Calculated properties

Calculations on Ba/Nb co-substituted ZrO2 (monoclinic, P21/c) with cation fractions of 6.25% and 12.5%, respectively (fully relaxed, single Zr26Nb4Ba2O64 SQS) with r2SCAN+rVV10 yield a Z*(Nb), mean of 6.18 e, a Z*(Zr), mean of 5.38 e, a Z*(Ba), mean of 2.91 e and a Z*(O), mean of -2.66 e.